{"formula": "aqueous cleavage of the Si-H bond of Si(OSiH3)3-H (a cluster model of silicon's native oxide) by water (helped by ethylenediamine)", "case": "3 additional explicit water molecules, 1 M etchant, associative mechanism", "xc": "ωB97M-V/SMD//B3LYP-D4", "remark": "this method missed its lab check", "log10 of the Eyring rate per bond in s⁻¹ (25 °C, 1 mol/L of etchant)": 1.9, "log10 of the second-order Eyring rate constant per bond in L mol⁻¹ s⁻¹ (25 °C, dilute limit)": 1.9}
{"formula": "breaking of the silicon-silicon bond in SiF3-SiH(SiH3)2 (a molecular model of silicon) by HF under aqueous conditions", "case": "3 additional explicit water molecules, 1 M etchant, associative mechanism", "xc": "PBE0-D3(BJ)/SMD//B3LYP-D4", "remark": "this method missed its lab check; the change with temperature is unreliable; B3LYP-D4 and ωB97M-V disagree, so the saddle may be misplaced; a lower path may exist", "log10 of the Eyring rate per bond in s⁻¹ (80 °C, 1 mol/L of etchant)": -1.5}
{"formula": "the aqueous cleavage of the Zn-S bond of Zn(OH)(H2O)2-SH (a cluster model of ZnS) by HF", "case": "3 further explicit waters, etchant at 1 mol/L, a path on which the metal first binds the new group", "xc": "LC-ωPBE-D3(BJ)/SMD//B3LYP-D4", "remark": "this method missed its lab check; the change with temperature is unreliable; the metal has fewer neighbors than in many solids, so may react far more easily than its film; the metal may hold too few waters; ωB97M-V's barriers on metals are below measured ones", "log10 of the Eyring rate per bond in s⁻¹ (80 °C, 1 mol/L of etchant)": 1.7}
{"formula": "Ge-O scission by HF (aqueous, Ge cluster model GeH2(GeH3)-OH)", "case": "3 additional explicit water molecules, 1 M etchant, associative mechanism", "xc": "ωB97M-V/C-PCM//B3LYP-D4", "remark": "this method missed its lab check; the change with temperature is unreliable", "log10 of the Eyring rate per bond in s⁻¹ (80 °C, 1 mol/L of etchant)": 0.8}